Q: What does PBE give for Bi2 Ge1 S2 Te2 in I$\bar{4}$m2, no. 119 (at 8 GPa)?
A: The volume change is -12.64 %.